Simulation summary

When a 5-layer stack of InSe in AbbA BccB AbbA BccB CaaC stacking (sites lettered from the bottom, anions in capitals) is calculated with rev-vdW-DF2 with spin-orbit coupling (remark: not checked against measurements), the Γ-valley conduction band edge E$_c$ relative to the vacuum level on the upper side is -5.062 eV, the fraction of the CBM state localized on layer 1 from the bottom is 18 %, the fraction of the CBM state localized on layer 2 from the bottom is 22 %, the fraction of the CBM state localized on layer 3 from the bottom is 22 %, the fraction of the CBM state localized on layer 4 from the bottom is 21 % and the fraction of the CBM state localized on layer 5 from the bottom is 19 %.